Task: estimate the r²SCAN+rVV10 result for the etch step *GaBr + HBr(g) → *GaBr-Br + H (on 1 As), where Br is shared with Ga (HBr splitting its H-Br bond; once the site has reacted with 1 HBr) on unpassivated In₀.₅Ga₀.₅As(110) surface (1.46 nm² cell) (remark: the alloy is an ordered stand-in; charges from the smooth valence density).
Answer: Σq_Bader (gas-derived atoms, products adsorbed) -0.75 e

Q: What does r²SCAN+rVV10 give for the reaction SiCl2(g) + CH3* → CH2(SiHCl2)* (insertion in a surface bond) at a surface Si atom on otherwise H-covered 4H-SiC(11-20) (a neighbouring C bears H, 1.07 nm² cell) (remark: charges from the smooth valence density)?
A: The Q_Bader (gas-derived atoms, transition state) is 0.54 e and the q_Bader of the atoms that came from the gas, with the products adsorbed is 1.27 e.

Task: estimate the r²SCAN+rVV10 result for the etch step *SbH + HF(g) → F (on 1 Ga) + *SbH-H (HF splitting its H-F bond; once the site has reacted with 1 HF) on unpassivated GaSb(110) surface (1.58 nm² cell) (remark: charges from the smooth valence density).
Answer: combined Bader charge at the saddle point of the atoms originally in the gas phase -0.59 e and Σq_Bader (gas-derived atoms, products adsorbed) -0.97 e

Task: estimate the r²SCAN+rVV10 result for the etch step *GaF2 + HF(g) → *GaF2-F + H (on 1 As), where F is shared with Ga (HF splitting its H-F bond; once the site has reacted with 2 HF) on unpassivated GaAs(110) surface (1.35 nm² cell) (remark: charges from the smooth valence density).
Answer: Σq_Bader (gas-derived atoms, products adsorbed) -0.88 e

Task: estimate the r²SCAN+rVV10 result for the etch step (*N)2ZrF2 + HF(g) → (*N)ZrF3 + *NH (HF breaking the Zr-N back bond; once the site has reacted with 1 HF; Zr in place of the reacting Si atom; the site also has a dative bond to *NH; the site also has a dative bond to *NH2) on β-phase Si₃N₄ (0001) surface functionalized with NH₂ at 6.0 groups/nm² and NH at 6.0 groups/nm² (1.50 nm² cell) (remark: charges from the smooth valence density).
Answer: Σq_Bader (gas-derived atoms, products adsorbed) -0.27 e

Q: What does r²SCAN+rVV10 give for the etch step HBr(g) → Br (on 1 Zr) + H (on 1 O) (HBr splitting its H-Br bond, starting over Zr and O) on hydroxylated m-ZrO₂(001) with 7.5 bridging OH per nm² (1.07 nm² cell) (remark: charges from the smooth valence density)?
A: The Σq_Bader (gas-derived atoms, products adsorbed) is -0.03 e.

Q: What does r²SCAN+rVV10 give for the etch step *AlCl + HCl(g) → *AlCl-Cl + H (on 1 N), where Cl is shared with Al (HCl splitting its H-Cl bond; once the site has reacted with 1 HCl) on unpassivated AlN(101̄0) surface (0.93 nm² cell) (remark: the molecule first splits at other atoms; the saddle covers only a later part of the step; charges from the smooth valence density)?
A: The combined Bader charge at the saddle point of the atoms originally in the gas phase is -0.42 e.

Task: estimate the r²SCAN+rVV10 result for the etch step HF(g) → F (on 3 Zn) + H (on 1 O), with the surface's O-Zn parted (HF splitting its H-F bond, starting over Zn and O) on wurtzite-phase ZnO(101̄0) after fluorination, at 11.9 F per nm² (1.34 nm² cell) (remark: the saddle covers only a later part of the step; the surface is metastable, as it has a lower form; charges from the smooth valence density).
Answer: combined Bader charge at the saddle point of the atoms originally in the gas phase -0.08 e